Computed values

KTaSiO$_{5}$ (Cm)
functional: r²SCAN
cell volume per atom: 13.9 Å3/atom

NaTiON (Pmmn)
functional: r²SCAN
cell volume per atom: 13.1 Å3/atom